Relaxed structures from a DFT study of P substituting for Al at the Σ5 (210)[001] symmetric tilt grain boundary in CsCl-type RuAl

They can include metastable forms and reference structures, such as a clean host or a free molecule. Learned potentials proposed many of the starting structures, and made any amorphous part.

A slab (Al101PRu102, net moment 1.5 μB), relaxed in r2SCAN with the first 36 atoms held:
204
Lattice="8.9491 0 0 0 13.3405 0 0 0 34.93" pbc="T T F"
Al 1.495 3.651 14.6
Al 4.478 3.651 14.6
Al 7.461 3.651 14.6
Ru 0.003 8.196 14.879
Ru 2.986 8.196 14.879
Ru 5.969 8.196 14.879
Ru 0.003 1.522 14.97
Ru 2.986 1.522 14.97
Ru 5.969 1.522 14.97
Al 1.495 12.817 15.51
Al 4.478 12.817 15.51
Al 7.461 12.817 15.51
Ru 1.495 6.225 15.707
Ru 4.478 6.225 15.707
Ru 7.461 6.225 15.707
Ru 0.003 10.901 16.637
Ru 2.986 10.901 16.637
Ru 5.969 10.901 16.637
Al 1.495 8.833 16.731
Al 4.478 8.833 16.731
Al 7.461 8.833 16.731
Al 1.495 2.046 16.805
Al 4.478 2.046 16.805
Al 7.461 2.046 16.805
Ru 0.003 4.036 16.999
Ru 2.986 4.036 16.999
Ru 5.969 4.036 16.999
Al 1.495 5.83 18.106
Al 4.478 5.83 18.106
Al 7.461 5.83 18.106
Al 1.495 12.474 18.094
Al 4.478 12.474 18.094
Al 7.461 12.474 18.094
Ru 0.003 7.904 18.471
Ru 2.986 7.904 18.471
Ru 5.969 7.904 18.471
Al 1.494 0.699 6.54
Al 4.478 0.699 6.54
Al 7.461 0.699 6.54
Al 1.495 7.336 6.501
Al 4.478 7.336 6.501
Al 7.461 7.336 6.501
Ru 0.003 5.449 7.019
Ru 2.986 5.449 7.019
Ru 5.969 5.449 7.019
Ru 0.003 12.149 7.021
Ru 2.986 12.149 7.021
Ru 5.969 12.149 7.021
Al 1.495 3.527 7.737
Al 4.478 3.527 7.738
Al 7.461 3.527 7.738
Al 1.495 10.203 7.706
Al 4.478 10.203 7.706
Al 7.461 10.203 7.706
Ru 0.003 1.567 8.327
Ru 2.986 1.567 8.327
Ru 5.969 1.567 8.327
Ru 0.003 8.225 8.272
Ru 2.986 8.225 8.272
Ru 5.969 8.225 8.272
Al 1.495 6.177 9.002
Al 4.478 6.177 9.002
Al 7.461 6.177 9.002
Al 1.495 12.86 9.025
Al 4.478 12.86 9.025
Al 7.461 12.86 9.025
Ru 0.003 4.186 9.704
Ru 2.986 4.186 9.704
Ru 5.969 4.186 9.704
Ru 0.003 10.868 9.674
Ru 2.986 10.868 9.674
Ru 5.969 10.868 9.674
Al 1.495 8.878 10.322
Al 4.478 8.878 10.322
Al 7.461 8.878 10.322
Al 1.495 2.233 10.421
Al 4.478 2.233 10.421
Al 7.461 2.233 10.421
Ru 0.004 0.225 11
Ru 2.986 0.225 11
Ru 5.97 0.225 11
Ru 0.004 6.862 10.974
Ru 2.987 6.862 10.974
Ru 5.97 6.862 10.974
Al 1.495 4.878 11.65
Al 4.478 4.878 11.65
Al 7.461 4.878 11.65
Al 1.495 11.549 11.64
Al 4.478 11.549 11.64
Al 7.461 11.549 11.64
Ru 0.004 9.561 12.336
Ru 2.986 9.561 12.336
Ru 5.97 9.561 12.336
Ru 0.004 2.963 12.469
Ru 2.987 2.963 12.469
Ru 5.97 2.963 12.469
Al 1.495 7.555 12.891
Al 4.478 7.555 12.891
Al 7.461 7.555 12.891
Al 1.495 0.892 12.957
Al 4.478 0.892 12.957
Al 7.461 0.892 12.957
Ru 0.003 12.207 13.644
Ru 2.986 12.207 13.644
Ru 5.969 12.207 13.645
Ru 0.004 5.592 13.73
Ru 2.986 5.592 13.73
Ru 5.97 5.592 13.73
Al 1.495 10.282 14.361
Al 4.478 10.282 14.361
Al 7.461 10.282 14.361
Ru 0.003 1.186 18.534
Ru 2.986 1.186 18.534
Ru 5.969 1.185 18.533
Al 1.495 3.238 19.197
Al 4.478 3.238 19.197
Al 7.461 3.238 19.197
Al 1.495 9.862 19.257
Al 4.477 9.861 19.26
Al 7.462 9.861 19.26
Ru 0.004 5.189 19.942
Ru 2.986 5.189 19.942
Ru 5.97 5.19 19.941
Ru 0.004 11.812 19.92
Ru 2.987 11.812 19.921
Ru 5.97 11.812 19.921
Al 1.495 0.5 20.58
Al 4.477 0.5 20.579
Al 7.463 0.5 20.579
Al 1.495 7.214 20.556
Al 4.476 7.215 20.555
Al 7.463 7.215 20.555
Ru 0.004 2.503 21.189
Ru 2.986 2.503 21.189
Ru 5.97 2.501 21.187
Ru 0.007 9.169 21.238
Ru 2.984 9.169 21.238
Ru 5.97 9.169 21.237
Al 1.495 4.485 21.914
Al 4.479 4.487 21.906
Al 7.46 4.487 21.906
Al 1.495 11.145 21.951
Al 4.477 11.144 21.951
Al 7.463 11.144 21.951
Ru 0.007 6.52 22.561
Ru 2.984 6.521 22.561
Ru 5.97 6.525 22.558
Ru 0.003 13.144 22.571
Ru 2.987 13.144 22.571
Ru 5.97 13.146 22.571
Al 1.495 1.825 23.184
Al 4.475 1.821 23.186
Al 7.465 1.821 23.186
Al 4.467 8.496 23.237
Al 7.473 8.495 23.239
Al 1.494 8.49 23.256
Ru 2.994 3.826 23.881
Ru 5.97 3.813 23.872
Ru 8.944 3.827 23.882
Ru 5.97 10.449 23.948
Ru 0.005 10.451 23.952
Ru 2.986 10.451 23.951
Al 1.494 5.843 24.486
Al 4.479 5.848 24.468
Al 7.462 5.848 24.47
Al 1.495 12.464 24.574
Al 4.478 12.464 24.578
Al 7.462 12.464 24.578
Ru 0.006 1.118 25.185
Ru 2.985 1.119 25.185
Ru 5.971 1.12 25.18
Ru 0.005 7.772 25.422
Ru 2.988 7.774 25.419
Ru 5.969 7.797 25.367
Al 1.494 3.059 25.779
Al 4.474 3.06 25.835
Al 7.469 3.063 25.836
Al 1.496 9.851 25.933
Al 4.477 9.874 25.928
Al 7.463 9.871 25.93
Ru 5.97 5.104 26.393
Ru 0.017 5.125 26.469
Ru 2.975 5.119 26.463
Ru 0.014 11.909 26.671
Ru 2.979 11.911 26.67
Ru 5.972 11.918 26.673
Al 1.495 0.596 27.215
Al 4.468 0.583 27.201
Al 7.475 0.583 27.203
Ru 1.509 7.034 27.44
Ru 4.558 7.075 27.354
Ru 7.371 7.075 27.357
Ru 0.039 2.639 27.855
Ru 2.953 2.637 27.854
Ru 5.971 2.565 27.853
Ru 3.01 9.098 27.887
Ru 5.966 9.143 27.906
Ru 8.935 9.088 27.885
P 1.498 4.463 28.149
Al 4.543 4.537 28.343
Al 7.397 4.539 28.346
Al 1.495 11.015 28.425
Al 4.468 11.064 28.431
Al 7.474 11.056 28.43

A slab (Al101PRu102, net moment 1.7 μB), relaxed in r2SCAN with the first 36 atoms held:
204
Lattice="8.9491 0 0 0 13.3405 0 0 0 34.93" pbc="T T F"
Al 1.495 3.651 14.6
Al 4.478 3.651 14.6
Al 7.461 3.651 14.6
Ru 0.003 8.196 14.879
Ru 2.986 8.196 14.879
Ru 5.969 8.196 14.879
Ru 0.003 1.522 14.97
Ru 2.986 1.522 14.97
Ru 5.969 1.522 14.97
Al 1.495 12.817 15.51
Al 4.478 12.817 15.51
Al 7.461 12.817 15.51
Ru 1.495 6.225 15.707
Ru 4.478 6.225 15.707
Ru 7.461 6.225 15.707
Ru 0.003 10.901 16.637
Ru 2.986 10.901 16.637
Ru 5.969 10.901 16.637
Al 1.495 8.833 16.731
Al 4.478 8.833 16.731
Al 7.461 8.833 16.731
Al 1.495 2.046 16.805
Al 4.478 2.046 16.805
Al 7.461 2.046 16.805
Ru 0.003 4.036 16.999
Ru 2.986 4.036 16.999
Ru 5.969 4.036 16.999
Al 1.495 5.83 18.106
Al 4.478 5.83 18.106
Al 7.461 5.83 18.106
Al 1.495 12.474 18.094
Al 4.478 12.474 18.094
Al 7.461 12.474 18.094
Ru 0.003 7.904 18.471
Ru 2.986 7.904 18.471
Ru 5.969 7.904 18.471
Al 1.495 0.635 6.463
Al 4.473 0.707 6.537
Al 7.464 0.706 6.537
Al 1.494 7.245 6.509
Al 4.439 7.274 6.507
Al 7.5 7.274 6.506
Ru 5.969 5.446 7.008
Ru 3 12.151 7.028
Ru 5.968 12.151 7.035
Ru 8.937 12.152 7.028
Ru 0.055 5.306 7.083
Ru 2.934 5.305 7.083
Al 1.494 10.193 7.676
Al 4.481 10.179 7.687
Al 7.457 10.18 7.687
Al 4.574 3.514 7.758
Al 7.364 3.514 7.758
P 1.494 3.592 7.952
Ru 0.062 1.682 8.241
Ru 2.926 1.683 8.241
Ru 5.969 1.531 8.342
Ru 0.008 8.194 8.259
Ru 2.981 8.194 8.259
Ru 5.969 8.198 8.26
Al 1.494 6.215 9.048
Al 4.479 6.153 9.001
Al 7.459 6.153 9.001
Al 1.495 12.891 9.004
Al 4.457 12.869 9.025
Al 7.481 12.869 9.025
Ru 0.027 4.17 9.703
Ru 2.962 4.17 9.702
Ru 5.969 4.18 9.746
Ru 0.008 10.863 9.654
Ru 2.981 10.863 9.653
Ru 5.969 10.869 9.656
Al 1.495 8.872 10.32
Al 4.478 8.877 10.31
Al 7.46 8.876 10.31
Al 4.471 2.222 10.412
Al 7.468 2.222 10.412
Al 1.494 2.211 10.481
Ru 0.004 0.226 10.983
Ru 2.985 0.226 10.983
Ru 5.969 0.219 10.999
Ru 2.995 6.851 10.979
Ru 5.969 6.86 10.97
Ru 8.944 6.851 10.979
Al 1.495 11.547 11.626
Al 4.475 11.545 11.627
Al 7.463 11.545 11.627
Al 1.495 4.873 11.672
Al 4.483 4.877 11.68
Al 7.455 4.877 11.68
Ru 0.003 9.56 12.331
Ru 2.987 9.56 12.331
Ru 5.97 9.563 12.329
Ru 5.97 2.95 12.472
Ru 2.993 2.956 12.472
Ru 8.946 2.956 12.473
Al 1.495 7.556 12.888
Al 4.481 7.56 12.891
Al 7.457 7.56 12.891
Al 1.495 0.882 12.959
Al 4.478 0.882 12.955
Al 7.461 0.881 12.955
Ru 0.003 12.204 13.639
Ru 2.986 12.204 13.639
Ru 5.969 12.201 13.643
Ru 0.004 5.594 13.735
Ru 2.986 5.594 13.735
Ru 5.97 5.594 13.736
Al 1.495 10.281 14.358
Al 4.477 10.28 14.359
Al 7.461 10.28 14.359
Ru 0.003 1.187 18.533
Ru 2.986 1.187 18.533
Ru 5.969 1.187 18.533
Al 1.495 3.24 19.198
Al 4.478 3.24 19.197
Al 7.461 3.24 19.198
Al 1.495 9.863 19.255
Al 4.478 9.864 19.253
Al 7.46 9.864 19.253
Ru 0.004 5.19 19.944
Ru 2.987 5.19 19.944
Ru 5.97 5.19 19.943
Ru 0.004 11.814 19.918
Ru 2.987 11.813 19.919
Ru 5.97 11.814 19.918
Al 1.495 0.504 20.577
Al 4.478 0.504 20.577
Al 7.461 0.504 20.577
Al 1.495 7.21 20.563
Al 4.478 7.21 20.562
Al 7.461 7.21 20.562
Ru 0.004 2.505 21.189
Ru 2.986 2.505 21.189
Ru 5.969 2.506 21.188
Ru 0.002 9.169 21.229
Ru 2.989 9.169 21.229
Ru 5.97 9.168 21.23
Al 1.495 4.488 21.914
Al 4.479 4.487 21.914
Al 7.46 4.487 21.914
Al 1.495 11.144 21.946
Al 4.479 11.144 21.946
Al 7.461 11.144 21.946
Ru 0.002 6.516 22.575
Ru 2.988 6.516 22.575
Ru 5.97 6.516 22.573
Ru 0.004 13.147 22.566
Ru 2.986 13.147 22.566
Ru 5.97 13.147 22.566
Al 1.495 1.827 23.182
Al 4.48 1.827 23.181
Al 7.459 1.827 23.182
Al 1.495 8.498 23.219
Al 4.483 8.495 23.231
Al 7.457 8.495 23.232
Ru 0.001 3.82 23.885
Ru 2.988 3.82 23.885
Ru 5.969 3.822 23.887
Ru 0.004 10.452 23.942
Ru 2.987 10.452 23.942
Ru 5.97 10.454 23.944
Al 1.495 5.827 24.502
Al 4.482 5.831 24.509
Al 7.457 5.831 24.51
Al 1.495 12.466 24.57
Al 4.479 12.463 24.568
Al 7.461 12.463 24.568
Ru 0.001 1.121 25.17
Ru 2.99 1.12 25.17
Ru 5.97 1.118 25.172
Ru 0.014 7.796 25.362
Ru 2.978 7.797 25.361
Ru 5.97 7.791 25.381
Al 1.496 3.061 25.828
Al 4.489 3.071 25.835
Al 7.452 3.072 25.835
Al 1.496 9.877 25.922
Al 4.478 9.862 25.924
Al 7.463 9.861 25.924
Ru 0.009 5.104 26.472
Ru 2.983 5.103 26.472
Ru 5.97 5.136 26.498
Ru 0.001 11.91 26.662
Ru 2.992 11.91 26.662
Ru 5.971 11.903 26.663
Al 1.496 0.567 27.178
Al 4.482 0.569 27.184
Al 7.459 0.569 27.184
Ru 1.497 7.079 27.324
Ru 4.419 7.084 27.334
Ru 7.519 7.084 27.334
Ru 0.005 2.545 27.848
Ru 2.987 2.545 27.848
Ru 5.971 2.547 27.858
Ru 0.022 9.133 27.89
Ru 2.972 9.133 27.89
Ru 5.97 9.09 27.878
Al 1.496 4.474 28.375
Al 4.473 4.476 28.381
Al 7.468 4.477 28.381
Al 4.485 11.038 28.426
Al 7.456 11.037 28.426
Al 1.496 11.071 28.432

A slab (Al101PRu102, net moment 1.2 μB), relaxed in r2SCAN with the first 36 atoms held:
204
Lattice="8.9491 0 0 0 13.3405 0 0 0 34.93" pbc="T T F"
Al 1.495 3.651 14.6
Al 4.478 3.651 14.6
Al 7.461 3.651 14.6
Ru 0.003 8.196 14.879
Ru 2.986 8.196 14.879
Ru 5.969 8.196 14.879
Ru 0.003 1.522 14.97
Ru 2.986 1.522 14.97
Ru 5.969 1.522 14.97
Al 1.495 12.817 15.51
Al 4.478 12.817 15.51
Al 7.461 12.817 15.51
Ru 1.495 6.225 15.707
Ru 4.478 6.225 15.707
Ru 7.461 6.225 15.707
Ru 0.003 10.901 16.637
Ru 2.986 10.901 16.637
Ru 5.969 10.901 16.637
Al 1.495 8.833 16.731
Al 4.478 8.833 16.731
Al 7.461 8.833 16.731
Al 1.495 2.046 16.805
Al 4.478 2.046 16.805
Al 7.461 2.046 16.805
Ru 0.003 4.036 16.999
Ru 2.986 4.036 16.999
Ru 5.969 4.036 16.999
Al 1.495 5.83 18.106
Al 4.478 5.83 18.106
Al 7.461 5.83 18.106
Al 1.495 12.474 18.094
Al 4.478 12.474 18.094
Al 7.461 12.474 18.094
Ru 0.003 7.904 18.471
Ru 2.986 7.904 18.471
Ru 5.969 7.904 18.471
Al 1.494 0.7 6.54
Al 4.478 0.7 6.54
Al 7.461 0.7 6.54
Al 1.495 7.336 6.501
Al 4.478 7.336 6.501
Al 7.461 7.336 6.501
Ru 0.003 5.449 7.019
Ru 2.986 5.449 7.019
Ru 5.969 5.449 7.019
Ru 0.003 12.149 7.021
Ru 2.986 12.149 7.021
Ru 5.969 12.149 7.021
Al 1.495 3.527 7.738
Al 4.478 3.527 7.738
Al 7.461 3.527 7.738
Al 1.495 10.204 7.706
Al 4.478 10.204 7.706
Al 7.461 10.204 7.706
Ru 0.003 1.567 8.327
Ru 2.986 1.567 8.327
Ru 5.969 1.567 8.327
Ru 0.003 8.225 8.272
Ru 2.986 8.225 8.272
Ru 5.969 8.225 8.272
Al 1.495 6.178 9.001
Al 4.478 6.178 9.002
Al 7.461 6.178 9.002
Al 1.495 12.86 9.025
Al 4.478 12.86 9.025
Al 7.461 12.86 9.025
Ru 0.003 4.186 9.704
Ru 2.986 4.186 9.704
Ru 5.969 4.186 9.704
Ru 0.003 10.868 9.674
Ru 2.986 10.868 9.674
Ru 5.969 10.868 9.674
Al 1.495 8.878 10.322
Al 4.478 8.878 10.322
Al 7.461 8.878 10.322
Al 1.495 2.233 10.421
Al 4.478 2.233 10.421
Al 7.461 2.233 10.421
Ru 0.003 0.225 11
Ru 2.986 0.225 11
Ru 5.97 0.225 11
Ru 0.004 6.863 10.974
Ru 2.987 6.863 10.974
Ru 5.97 6.863 10.974
Al 1.495 4.878 11.65
Al 4.478 4.878 11.65
Al 7.461 4.878 11.65
Al 1.495 11.549 11.64
Al 4.478 11.549 11.64
Al 7.461 11.549 11.64
Ru 0.004 9.561 12.336
Ru 2.986 9.561 12.336
Ru 5.97 9.561 12.336
Ru 0.004 2.963 12.469
Ru 2.987 2.963 12.469
Ru 5.97 2.963 12.469
Al 1.495 7.555 12.891
Al 4.478 7.555 12.891
Al 7.461 7.555 12.891
Al 1.495 0.892 12.957
Al 4.478 0.892 12.957
Al 7.461 0.892 12.957
Ru 0.003 12.207 13.645
Ru 2.986 12.207 13.645
Ru 5.969 12.207 13.645
Ru 0.003 5.592 13.73
Ru 2.987 5.592 13.73
Ru 5.97 5.592 13.73
Al 1.495 10.282 14.361
Al 4.478 10.282 14.361
Al 7.461 10.282 14.361
Ru 0.003 1.187 18.533
Ru 2.986 1.187 18.533
Ru 5.969 1.187 18.534
Al 1.495 3.239 19.199
Al 4.477 3.238 19.199
Al 7.462 3.238 19.199
Al 1.495 9.863 19.255
Al 4.479 9.864 19.253
Al 7.46 9.864 19.252
Ru 0.004 5.19 19.944
Ru 2.986 5.19 19.944
Ru 5.97 5.189 19.943
Ru 0.003 11.814 19.917
Ru 2.987 11.814 19.917
Ru 5.97 11.815 19.917
Al 1.495 0.504 20.576
Al 4.477 0.504 20.578
Al 7.462 0.504 20.578
Al 1.495 7.211 20.564
Al 4.478 7.21 20.562
Al 7.462 7.21 20.562
Ru 0.004 2.504 21.193
Ru 2.986 2.504 21.192
Ru 5.969 2.504 21.191
Ru 0.001 9.17 21.228
Ru 2.989 9.17 21.228
Ru 5.97 9.169 21.227
Al 1.495 4.486 21.916
Al 4.479 4.486 21.915
Al 7.46 4.486 21.915
Al 1.495 11.145 21.942
Al 4.483 11.147 21.941
Al 7.457 11.147 21.942
Ru 0.003 6.515 22.576
Ru 2.988 6.516 22.576
Ru 5.97 6.515 22.57
Ru 0.006 13.146 22.567
Ru 2.984 13.146 22.567
Ru 5.97 13.15 22.564
Al 1.495 1.825 23.191
Al 4.48 1.823 23.189
Al 7.46 1.823 23.189
Al 1.495 8.499 23.214
Al 4.483 8.495 23.227
Al 7.457 8.495 23.227
Ru 0.001 3.818 23.888
Ru 2.989 3.818 23.888
Ru 5.97 3.82 23.888
Ru 2.992 10.461 23.939
Ru 5.97 10.452 23.944
Ru 8.948 10.461 23.939
Al 1.495 5.824 24.504
Al 4.485 5.827 24.507
Al 7.455 5.827 24.507
Al 1.496 12.469 24.575
Al 4.476 12.466 24.561
Al 7.463 12.466 24.56
Ru 2.993 1.111 25.181
Ru 5.97 1.115 25.185
Ru 8.947 1.111 25.181
Ru 0.011 7.793 25.354
Ru 2.981 7.793 25.353
Ru 5.97 7.787 25.371
Al 1.495 3.061 25.826
Al 4.492 3.07 25.836
Al 7.448 3.07 25.836
Al 1.496 9.846 25.859
Al 4.479 9.858 25.923
Al 7.461 9.857 25.923
Ru 0.005 5.105 26.474
Ru 2.987 5.104 26.473
Ru 5.97 5.144 26.5
Ru 5.971 11.912 26.634
Ru 0.039 11.9 26.726
Ru 2.953 11.9 26.726
Al 1.496 0.626 27.182
Al 4.473 0.573 27.199
Al 7.468 0.573 27.2
Ru 1.497 7.076 27.315
Ru 4.415 7.092 27.323
Ru 7.524 7.092 27.323
Ru 2.997 2.563 27.853
Ru 5.97 2.553 27.866
Ru 8.943 2.562 27.853
Ru 5.97 9.087 27.88
Ru 0.057 9.183 27.876
Ru 2.936 9.183 27.876
P 1.496 10.951 28.245
Al 1.496 4.482 28.379
Al 4.481 4.492 28.387
Al 7.46 4.492 28.387
Al 4.555 11.037 28.417
Al 7.386 11.037 28.417

A slab (Al101PRu102, net moment 1.7 μB), relaxed in r2SCAN with the first 36 atoms held:
204
Lattice="8.9491 0 0 0 13.3405 0 0 0 34.93" pbc="T T F"
Al 1.495 3.651 14.6
Al 4.478 3.651 14.6
Al 7.461 3.651 14.6
Ru 0.003 8.196 14.879
Ru 2.986 8.196 14.879
Ru 5.969 8.196 14.879
Ru 0.003 1.522 14.97
Ru 2.986 1.522 14.97
Ru 5.969 1.522 14.97
Al 1.495 12.817 15.51
Al 4.478 12.817 15.51
Al 7.461 12.817 15.51
Ru 1.495 6.225 15.707
Ru 4.478 6.225 15.707
Ru 7.461 6.225 15.707
Ru 0.003 10.901 16.637
Ru 2.986 10.901 16.637
Ru 5.969 10.901 16.637
Al 1.495 8.833 16.731
Al 4.478 8.833 16.731
Al 7.461 8.833 16.731
Al 1.495 2.046 16.805
Al 4.478 2.046 16.805
Al 7.461 2.046 16.805
Ru 0.003 4.036 16.999
Ru 2.986 4.036 16.999
Ru 5.969 4.036 16.999
Al 1.495 5.83 18.106
Al 4.478 5.83 18.106
Al 7.461 5.83 18.106
Al 1.495 12.474 18.094
Al 4.478 12.474 18.094
Al 7.461 12.474 18.094
Ru 0.003 7.904 18.471
Ru 2.986 7.904 18.471
Ru 5.969 7.904 18.471
Al 1.495 7.278 6.431
Al 1.494 0.617 6.545
Al 4.438 0.642 6.543
Al 7.501 0.642 6.543
Al 4.473 7.349 6.501
Al 7.465 7.349 6.501
Ru 3 5.458 7.027
Ru 5.968 5.456 7.029
Ru 8.938 5.458 7.026
Ru 5.969 12.148 7.004
Ru 0.055 12.012 7.072
Ru 2.933 12.012 7.072
Al 1.494 3.521 7.708
Al 4.483 3.507 7.719
Al 7.455 3.508 7.719
Al 4.572 10.197 7.723
Al 7.366 10.197 7.723
P 1.494 10.275 7.918
Ru 0.06 8.346 8.196
Ru 2.929 8.346 8.195
Ru 0.008 1.542 8.312
Ru 2.981 1.541 8.312
Ru 5.969 1.539 8.316
Ru 5.969 8.196 8.29
Al 1.495 6.207 8.98
Al 4.462 6.186 9
Al 7.476 6.185 9
Al 4.477 12.832 9.019
Al 7.461 12.832 9.019
Al 1.494 12.898 9.068
Ru 0.007 4.182 9.683
Ru 2.982 4.182 9.683
Ru 5.969 4.186 9.687
Ru 0.031 10.849 9.669
Ru 2.959 10.85 9.669
Ru 5.969 10.862 9.718
Al 4.469 8.867 10.317
Al 7.469 8.868 10.316
Al 1.495 2.229 10.419
Al 4.477 2.234 10.41
Al 7.461 2.234 10.41
Al 1.495 8.851 10.383
Ru 2.994 0.216 11
Ru 5.969 0.225 10.99
Ru 8.944 0.216 11.001
Ru 0.004 6.861 10.959
Ru 2.986 6.861 10.959
Ru 5.97 6.856 10.974
Al 1.495 4.87 11.636
Al 4.476 4.869 11.638
Al 7.463 4.869 11.638
Al 1.495 11.545 11.66
Al 4.481 11.552 11.667
Al 7.458 11.553 11.667
Ru 2.995 9.558 12.342
Ru 5.97 9.551 12.339
Ru 8.943 9.558 12.342
Ru 0.003 2.958 12.466
Ru 2.987 2.958 12.466
Ru 5.97 2.962 12.464
Al 4.478 7.548 12.89
Al 7.461 7.547 12.89
Al 1.495 7.552 12.892
Al 1.495 0.888 12.953
Al 4.481 0.891 12.955
Al 7.457 0.891 12.955
Ru 0.004 5.592 13.723
Ru 2.986 5.592 13.723
Ru 5.97 5.587 13.728
Ru 0.004 12.207 13.652
Ru 2.986 12.207 13.652
Ru 5.969 12.208 13.653
Al 1.494 10.28 14.36
Al 4.48 10.282 14.365
Al 7.459 10.282 14.365
Ru 0.003 1.186 18.533
Ru 2.986 1.187 18.533
Ru 5.969 1.187 18.533
Al 1.495 3.24 19.197
Al 4.478 3.24 19.197
Al 7.461 3.24 19.197
Al 1.495 9.862 19.256
Al 4.478 9.863 19.254
Al 7.46 9.863 19.254
Ru 0.004 5.191 19.944
Ru 2.987 5.191 19.944
Ru 5.97 5.19 19.943
Ru 0.004 11.814 19.919
Ru 2.986 11.814 19.919
Ru 5.97 11.814 19.918
Al 1.495 0.504 20.577
Al 4.478 0.504 20.577
Al 7.461 0.504 20.577
Al 1.495 7.211 20.563
Al 4.478 7.21 20.562
Al 7.461 7.21 20.562
Ru 0.003 2.506 21.188
Ru 2.986 2.506 21.188
Ru 5.969 2.506 21.188
Ru 0.002 9.169 21.229
Ru 2.989 9.169 21.23
Ru 5.97 9.169 21.23
Al 1.495 4.488 21.914
Al 4.479 4.488 21.914
Al 7.46 4.488 21.914
Al 1.495 11.144 21.946
Al 4.479 11.145 21.946
Al 7.461 11.145 21.946
Ru 0.002 6.517 22.575
Ru 2.988 6.517 22.575
Ru 5.97 6.516 22.573
Ru 0.004 13.147 22.566
Ru 2.986 13.147 22.566
Ru 5.969 13.147 22.566
Al 1.495 1.827 23.182
Al 4.48 1.827 23.181
Al 7.459 1.827 23.181
Al 1.495 8.498 23.22
Al 4.483 8.495 23.233
Al 7.457 8.495 23.233
Ru 0.001 3.82 23.885
Ru 2.988 3.82 23.885
Ru 5.969 3.822 23.887
Ru 0.003 10.453 23.942
Ru 2.987 10.452 23.942
Ru 5.97 10.454 23.944
Al 1.495 5.826 24.502
Al 4.482 5.831 24.51
Al 7.457 5.831 24.51
Al 1.496 12.466 24.57
Al 4.479 12.463 24.568
Al 7.461 12.464 24.568
Ru 0.001 1.121 25.169
Ru 2.99 1.121 25.169
Ru 5.97 1.118 25.172
Ru 0.015 7.796 25.364
Ru 2.977 7.796 25.364
Ru 5.97 7.791 25.383
Al 1.496 3.061 25.827
Al 4.489 3.072 25.834
Al 7.452 3.072 25.834
Al 1.496 9.878 25.921
Al 4.478 9.862 25.924
Al 7.463 9.862 25.924
Ru 0.009 5.103 26.471
Ru 2.982 5.103 26.471
Ru 5.97 5.136 26.498
Ru 0.001 11.911 26.662
Ru 2.992 11.911 26.662
Ru 5.971 11.903 26.663
Al 1.496 0.567 27.178
Al 4.482 0.569 27.184
Al 7.459 0.569 27.184
Ru 1.496 7.077 27.328
Ru 4.419 7.083 27.336
Ru 7.521 7.084 27.336
Ru 0.005 2.545 27.848
Ru 2.987 2.545 27.848
Ru 5.97 2.547 27.858
Ru 0.022 9.133 27.889
Ru 2.971 9.133 27.889
Ru 5.971 9.09 27.878
Al 1.496 4.474 28.375
Al 4.473 4.477 28.381
Al 7.468 4.477 28.381
Al 4.485 11.037 28.425
Al 7.456 11.037 28.425
Al 1.496 11.072 28.432
